Relaxed structures from a DFT study of the solute Al on the (110) surface of W (Im-3m); unreconstructed, with the step along [1-11], on the vicinal (5 4 -1) surface with terraces 11.6 Å wide, one Al per 8.2 Å of step

They can include metastable forms, forms that only their symmetry keeps from distorting, and reference structures, such as a clean host or a free molecule. Many lattices were held, and may come from another functional.

A slab (1 Al and 68 W atoms), relaxed in PBEsol with the first 33 atoms held:
69
Lattice="8.2008 0 0 0 11.8105 0 0 0 24.7" pbc="T T F"
W 0.911 7.592 5.492
W 3.645 7.592 5.492
W 6.378 7.592 5.492
W 1.822 10.123 5.979
W 4.556 10.123 5.979
W 7.29 10.123 5.979
W 0 0.844 6.466
W 2.734 0.844 6.466
W 5.467 0.844 6.466
W 0.911 3.374 6.954
W 3.645 3.374 6.954
W 6.378 3.374 6.954
W 1.822 5.905 7.441
W 4.556 5.905 7.441
W 7.29 5.905 7.441
W 0 8.436 7.928
W 2.734 8.436 7.928
W 5.467 8.436 7.928
W 0.911 10.967 8.415
W 3.645 10.967 8.415
W 6.378 10.967 8.415
W 1.822 1.687 8.902
W 4.556 1.687 8.902
W 7.29 1.687 8.902
W 0 4.218 9.389
W 2.734 4.218 9.389
W 5.467 4.218 9.389
W 0.911 6.749 9.876
W 3.645 6.749 9.876
W 6.378 6.749 9.876
W 1.822 9.28 10.363
W 4.556 9.28 10.363
W 7.29 9.28 10.363
W 0.001 0.002 10.83
W 2.738 0.004 10.838
W 5.466 11.807 10.838
W 0.908 2.542 11.311
W 3.637 2.535 11.321
W 6.372 2.535 11.315
W 1.792 5.088 11.844
W 4.528 5.082 11.841
W 7.259 5.081 11.845
W 2.697 7.599 12.329
W 5.431 7.597 12.321
W 8.162 7.597 12.328
W 0.914 10.13 12.771
W 3.639 10.124 12.789
W 6.399 10.133 12.812
W 7.289 0.842 13.249
W 1.802 0.825 13.275
W 4.557 0.833 13.265
W 8.199 3.376 13.749
W 2.725 3.382 13.756
W 5.461 3.368 13.752
W 0.893 5.934 14.307
W 3.616 5.942 14.302
W 6.362 5.917 14.302
W 7.271 8.431 14.649
W 1.816 8.495 14.673
W 4.555 8.453 14.657
W 5.427 10.965 15.149
W 2.743 11.021 15.161
Al 8.186 10.928 15.37
W 6.423 1.615 15.6
W 0.967 1.677 15.606
W 3.677 1.669 15.603
W 1.875 4.136 16.039
W 4.624 4.103 16.024
W 7.359 4.107 16.02

A slab (1 Al and 68 W atoms), relaxed in PBEsol with the first 33 atoms held:
69
Lattice="8.2008 0 0 0 11.8105 0 0 0 24.7" pbc="T T F"
W 0.911 7.592 5.492
W 3.645 7.592 5.492
W 6.378 7.592 5.492
W 1.822 10.123 5.979
W 4.556 10.123 5.979
W 7.29 10.123 5.979
W 0 0.844 6.466
W 2.734 0.844 6.466
W 5.467 0.844 6.466
W 0.911 3.374 6.954
W 3.645 3.374 6.954
W 6.378 3.374 6.954
W 1.822 5.905 7.441
W 4.556 5.905 7.441
W 7.29 5.905 7.441
W 0 8.436 7.928
W 2.734 8.436 7.928
W 5.467 8.436 7.928
W 0.911 10.967 8.415
W 3.645 10.967 8.415
W 6.378 10.967 8.415
W 1.822 1.687 8.902
W 4.556 1.687 8.902
W 7.29 1.687 8.902
W 0 4.218 9.389
W 2.734 4.218 9.389
W 5.467 4.218 9.389
W 0.911 6.749 9.876
W 3.645 6.749 9.876
W 6.378 6.749 9.876
W 1.822 9.28 10.363
W 4.556 9.28 10.363
W 7.29 9.28 10.363
W 0.003 -0.001 10.846
W 2.738 11.807 10.842
W 5.474 11.808 10.841
W 0.907 2.534 11.312
W 3.643 2.53 11.313
W 6.372 2.538 11.314
W 1.795 5.074 11.822
W 4.518 5.077 11.837
W 7.273 5.087 11.849
W 2.685 7.579 12.341
W 5.427 7.594 12.324
W 8.164 7.599 12.318
W 0.91 10.126 12.797
W 3.645 10.122 12.791
W 6.376 10.113 12.797
W 1.832 0.834 13.275
W 4.565 0.833 13.27
W 7.298 0.844 13.273
W 2.721 3.376 13.737
W 5.461 3.369 13.743
W 8.198 3.384 13.749
W 3.602 5.915 14.314
W 6.289 5.93 14.283
Al 0.816 6.005 14.43
W 7.298 8.448 14.667
W 1.862 8.52 14.676
W 4.558 8.466 14.671
W 2.717 10.981 15.174
W 5.461 10.982 15.158
W 8.18 10.991 15.161
W 0.976 1.655 15.633
W 3.69 1.651 15.622
W 6.429 1.679 15.619
W 1.917 4.066 16.02
W 4.614 4.094 16.027
W 7.349 4.155 15.992

A slab (1 Al and 68 W atoms), relaxed in PBEsol with the first 33 atoms held:
69
Lattice="8.2008 0 0 0 11.8105 0 0 0 24.7" pbc="T T F"
W 0.911 7.592 5.492
W 3.645 7.592 5.492
W 6.378 7.592 5.492
W 1.822 10.123 5.979
W 4.556 10.123 5.979
W 7.29 10.123 5.979
W 0 0.844 6.466
W 2.734 0.844 6.466
W 5.467 0.844 6.466
W 0.911 3.374 6.954
W 3.645 3.374 6.954
W 6.378 3.374 6.954
W 1.822 5.905 7.441
W 4.556 5.905 7.441
W 7.29 5.905 7.441
W 0 8.436 7.928
W 2.734 8.436 7.928
W 5.467 8.436 7.928
W 0.911 10.967 8.415
W 3.645 10.967 8.415
W 6.378 10.967 8.415
W 1.822 1.687 8.902
W 4.556 1.687 8.902
W 7.29 1.687 8.902
W 0 4.218 9.389
W 2.734 4.218 9.389
W 5.467 4.218 9.389
W 0.911 6.749 9.876
W 3.645 6.749 9.876
W 6.378 6.749 9.876
W 1.822 9.28 10.363
W 4.556 9.28 10.363
W 7.29 9.28 10.363
W 2.733 0 10.845
W 5.465 0.004 10.843
W 0.001 11.807 10.84
W 0.899 2.533 11.311
W 3.632 2.541 11.325
W 6.37 2.539 11.32
W 1.789 5.082 11.84
W 4.524 5.088 11.837
W 7.259 5.081 11.835
W 2.7 7.594 12.331
W 5.428 7.596 12.334
W 8.169 7.6 12.321
W 0.904 10.119 12.797
W 3.638 10.124 12.796
W 6.372 10.121 12.801
W 1.816 0.834 13.272
W 4.556 0.833 13.273
W 7.289 0.833 13.268
W 2.737 3.357 13.715
W 5.464 3.375 13.746
W 0.016 3.377 13.758
W 0.854 5.94 14.3
W 3.599 5.885 14.325
W 6.35 5.933 14.287
W 4.56 8.45 14.67
W 7.298 8.449 14.682
W 1.822 8.453 14.675
W 2.731 10.983 15.149
W 0.001 10.975 15.169
W 5.462 10.98 15.167
W 0.899 1.649 15.613
W 3.649 1.711 15.615
W 6.402 1.651 15.599
W 4.676 4.128 16.003
W 7.341 4.097 15.994
Al 1.899 4.18 16.152

A slab (1 Al and 69 W atoms), relaxed in PBEsol with the first 33 atoms held:
70
Lattice="8.2008 0 0 0 11.8105 0 0 0 24.7" pbc="T T F"
W 0.911 7.592 5.492
W 3.645 7.592 5.492
W 6.378 7.592 5.492
W 1.822 10.123 5.979
W 4.556 10.123 5.979
W 7.29 10.123 5.979
W 0 0.844 6.466
W 2.734 0.844 6.466
W 5.467 0.844 6.466
W 0.911 3.374 6.954
W 3.645 3.374 6.954
W 6.378 3.374 6.954
W 1.822 5.905 7.441
W 4.556 5.905 7.441
W 7.29 5.905 7.441
W 0 8.436 7.928
W 2.734 8.436 7.928
W 5.467 8.436 7.928
W 0.911 10.967 8.415
W 3.645 10.967 8.415
W 6.378 10.967 8.415
W 1.822 1.687 8.902
W 4.556 1.687 8.902
W 7.29 1.687 8.902
W 0 4.218 9.389
W 2.734 4.218 9.389
W 5.467 4.218 9.389
W 0.911 6.749 9.876
W 3.645 6.749 9.876
W 6.378 6.749 9.876
W 1.822 9.28 10.363
W 4.556 9.28 10.363
W 7.29 9.28 10.363
W 5.467 -0.001 10.848
W 8.199 0 10.849
W 2.735 11.809 10.848
W 0.901 2.54 11.32
W 3.634 2.538 11.32
W 6.369 2.54 11.323
W 1.791 5.079 11.837
W 4.537 5.074 11.823
W 7.269 5.087 11.849
W 2.699 7.606 12.321
W 5.438 7.607 12.32
W 8.172 7.609 12.329
W 0.897 10.133 12.791
W 3.633 10.123 12.812
W 6.361 10.115 12.807
W 1.824 0.841 13.28
W 4.557 0.841 13.279
W 7.289 0.838 13.279
W 2.718 3.372 13.756
W 5.465 3.368 13.754
W 8.188 3.369 13.764
W 3.681 5.894 14.202
W 0.904 5.935 14.341
W 6.393 5.927 14.293
W 4.535 8.425 14.734
W 7.277 8.446 14.678
W 1.814 8.466 14.723
W 2.741 10.985 15.172
W 5.451 10.978 15.162
W 8.197 10.975 15.157
W 0.929 1.648 15.625
W 3.674 1.692 15.632
W 6.392 1.678 15.628
W 7.315 4.133 16.038
W 4.585 4.213 16.041
W 1.856 4.129 16.059
Al 2.711 6.658 16.497

A slab (1 Al and 69 W atoms), relaxed in PBEsol with the first 33 atoms held:
70
Lattice="8.2008 0 0 0 11.8105 0 0 0 24.7" pbc="T T F"
W 0.911 7.592 5.492
W 3.645 7.592 5.492
W 6.378 7.592 5.492
W 1.822 10.123 5.979
W 4.556 10.123 5.979
W 7.29 10.123 5.979
W 0 0.844 6.466
W 2.734 0.844 6.466
W 5.467 0.844 6.466
W 0.911 3.374 6.954
W 3.645 3.374 6.954
W 6.378 3.374 6.954
W 1.822 5.905 7.441
W 4.556 5.905 7.441
W 7.29 5.905 7.441
W 0 8.436 7.928
W 2.734 8.436 7.928
W 5.467 8.436 7.928
W 0.911 10.967 8.415
W 3.645 10.967 8.415
W 6.378 10.967 8.415
W 1.822 1.687 8.902
W 4.556 1.687 8.902
W 7.29 1.687 8.902
W 0 4.218 9.389
W 2.734 4.218 9.389
W 5.467 4.218 9.389
W 0.911 6.749 9.876
W 3.645 6.749 9.876
W 6.378 6.749 9.876
W 1.822 9.28 10.363
W 4.556 9.28 10.363
W 7.29 9.28 10.363
W 0.004 -0.001 10.845
W 2.738 11.809 10.846
W 5.47 11.809 10.845
W 0.905 2.537 11.319
W 3.638 2.538 11.315
W 6.369 2.538 11.314
W 1.793 5.081 11.841
W 4.53 5.086 11.844
W 7.259 5.085 11.842
W 2.71 7.594 12.313
W 5.448 7.604 12.333
W 8.17 7.598 12.326
W 0.907 10.124 12.792
W 3.641 10.125 12.796
W 6.367 10.125 12.793
W 1.825 0.849 13.274
W 4.547 0.833 13.279
W 7.284 0.85 13.262
W 2.723 3.376 13.753
W 5.453 3.373 13.755
W 8.186 3.378 13.755
W 0.892 5.915 14.292
W 3.629 5.926 14.294
W 6.369 5.93 14.314
W 1.861 8.417 14.658
W 4.583 8.462 14.671
W 7.317 8.462 14.731
W 2.697 10.957 15.233
W 5.428 10.979 15.166
W 8.149 11.031 15.162
W 0.964 1.676 15.625
W 3.673 1.657 15.625
W 6.407 1.663 15.612
W 1.882 4.13 16.026
W 4.615 4.128 16.024
W 7.336 4.122 16.031
Al 0.917 9.371 16.848
